Computed values

Calculations on the surface reaction MoO2I2(ads) + B(ads) → MoO2I(ads) + BI(ads) on Mo(110) with optB88-vdW//rev-vdW-DF2 (remark: the same calculation in rev-vdW-DF2 missed its lab check) yield an activation barrier from the separately adsorbed reactants of 1.05 eV.
Calculations on NbCl5* + SiH3* → NbCl4* + SiH3Cl* on NbSi2(10-12) (Si termination) with RPBE//rev-vdW-DF2 (remark: only an estimate, as no saddle converged; further bonds break past the saddle) yield an activation barrier from the separately adsorbed reactants of 1.58 eV.
With rev-vdW-DF2, we obtain for the surface reaction CH2C(CH)CH2(ads) + O(ads) → CH2C(C)CH2(ads) + OH(ads) on Ru(10-11) (remark: this method missed its lab check) an activation barrier from the separately adsorbed reactants of 1.21 eV.
With rev-vdW-DF2, we obtain for the surface reaction CCH2CH2C(ads) + O(ads) → CCH2CHC(ads) + OH(ads) on Ir(211) (remark: this method missed its lab check) an activation barrier from the separately adsorbed reactants of 1.32 eV.
With r2SCAN+rVV10//rev-vdW-DF2, we obtain for the reaction Ti(N(CH3)2)2Cl2* + Si* → Ti(N(CH3)2)2Cl* + SiCl* on Si-terminated C54-TiSi2(111) (remark: the same calculation in rev-vdW-DF2 missed its lab check; the surface itself rearranges; the barrier may be too low, as DFT didn't follow the whole path) an activation barrier from the separately adsorbed reactants of 0.80 eV.
Calculations on the reaction Cu(cod)* + O* → Cu(cyclo[CH2CH2CHCHCH2CHCHCH])* + OH* on Cu(111) (cod: 1,5-cyclooctadiene) with RPBE//rev-vdW-DF2 (remark: a lower minimum lies just before the saddle) yield an activation barrier from the separately adsorbed reactants of 0.83 eV.
With RPBE//rev-vdW-DF2, we obtain for the reaction Mo(N(CH3)2)2(NH)* + H* → Mo(N(CH3)2)(NH)* + HN(CH3)2* on Mo/N-terminated β-Mo2N(001) (remark: the saddle is only one stage's, and another may be higher; DFT didn't follow the whole path) an activation barrier from the separately adsorbed reactants of 1.48 eV.
With r2SCAN+rVV10//rev-vdW-DF2, we obtain for the reaction Pt(CH3)3(Cp)* + H* → Pt(CH3)3* + CpH* on Si-terminated PtSi(011) (axes b < a < c) (remark: the same calculation in rev-vdW-DF2 missed its lab check; the path may rise further; a much lower path may exist; only an estimate, as no saddle converged) an activation barrier from the separately adsorbed reactants of 1.26 eV.
With rev-vdW-DF2, we obtain for the surface reaction C2H2(ads) + O(ads) → CHC(ads) + OH(ads) on Co(0001) (remark: this method missed its lab check) an activation barrier from the separately adsorbed reactants of 1.45 eV.
Calculations on Al(CH3)2(ads) + Ti(CH3)Cl3(ads) → Al(CH3)2Cl(ads) + Ti(CH3)Cl2(ads) on Al-terminated γ-TiAl(110) with optB88-vdW//rev-vdW-DF2 (remark: the same calculation in rev-vdW-DF2 missed its lab check; only an estimate, as no saddle converged) yield an activation barrier from the separately adsorbed reactants of 0.43 eV.
Calculations on the reaction Al(CH3CH(CH2)CH3)* + H* → Al* + CH3CH(CH3)CH3* on Al/Co-terminated CoAl(110) with rev-vdW-DF2 (remark: this method missed its lab check) yield an activation barrier from the separately adsorbed reactants of 1.88 eV.
Calculations on the surface step Al(CH3)3* + RhCl(PF3)2* → Al(CH3)3Cl* + Rh(PF3)2* on the Al/Rh-terminated (110) face of RhAl with RPBE//rev-vdW-DF2 (remark: only an estimate, as no saddle converged) yield an activation barrier from the separately adsorbed reactants of 0.44 eV.